Simulation summary

formula & symmetry & case & theory & remark & result \\
\hline
MgZnO$_{2}$, Pmc2₁ phase, with 12.5% of Mg replaced by Si (2.6 × 10^21 cm^-3) & - & periodically doped ordered alloy, neutral impurities, r2SCAN cell parameters from before doping, excluding SOC & r²SCAN & the same calculation in HSE06 missed its lab check & calculated bandgap shift upon doping, measured between the host-like band edges -0.173 eV \\
alpha-Bi$_{2}$Se$_{3}$ & - & sodium interstitial defect (Na$_\text{i}$) & HSE06 + a hydrogenic model with r²SCAN's band mass & a lower state may be missing; spin-orbit coupling matters here, and is left out; this method missed its lab check & charge-state transition level (+/0) referenced to the VBM 0.84 eV; charge-state transition level (+/0) under the CBM 0.00 eV \\
Au & Fm-3m & Ta migration by the vacancy mechanism, path: the lowest for long-range travel, on Au's site, paired with a vacancy of Au & PBEsol & - & activation energy for migration 1.92 eV \\
Si dangling bond (backed by three C) with N in place of the Si near the interface of SiO2 on the polar faces of 4H-SiC (model 3) & - & d = 0.7 Å into 4H-SiC, interface 1: SiO$_{2}$/Si-face 4H-SiC(0001) & HSE06 & one site in one model; this method missed its lab check & ε(+1/0) − E$_{VBM}$, 4H-SiC 0.80 eV \\
amorphous indium gallium oxide with an atomic In:Ga ratio of 1:2 & - & Ga atom (bonded to 4 O; 3.31 Å from the defect) at interstitial H (charge -1; as H on metal; nearest metals In at 1.8 Å, In at 1.9 Å, Ga at 2.6 Å, Ga at 3.0 Å and Ga at 3.1 Å) & LAK on r²SCAN geometries & such values missed their lab check; a learned potential made the glass; usually not the lowest form at this charge; includes a lasting rearrangement of the glass & ⁷¹Ga QCC (C_Q) 15.6 MHz \\
In-O bond cleavage of the In silicate cluster model In(OH)$_{2}$(H$_{2}$O)-OSi(OH)$_{3}$ by acid hydrolysis with H$_{3}$O⁺ in water & - & with 3 extra water molecules treated explicitly, 1 mol L⁻¹ etchant, via hydrolysis & ωB97M-V/C-PCM//B3LYP-D4 & this method missed its lab check; includes the metal's uptake of water; the metal may hold too few waters; forms with a further bridge, which can be much lower, were left out & ΔG of the product complex vs. separated reactants (25 °C) -52.0 kJ mol⁻¹ \\
adsorbate-free W(110) & - & band of the Mo-F stretch of F bonded to Mo and W (mixed with the W-F stretch of F bonded to Mo and W; 2 modes per cell) at the reacting site after the step MoF6 → MoF5* + F*, 1.1 nm² per periodic cell & rev-vdW-DF2 & the product may have lower forms & average length of the stretching bonds 2.042 Å \\
zinc-blende GaAs & F-43m & C on As's site next to a vacancy of As, net spin 1 μB at charge -1 and 0 μB at charge -2 & r²SCAN & one charge is never the lowest (negative U); the pair isn't bound at some charges; this method missed its lab check & charge-state transition level (-/2-) referenced to the VBM 0.93 eV; charge-state transition level (-/2-) under the CBM 0.03 eV \\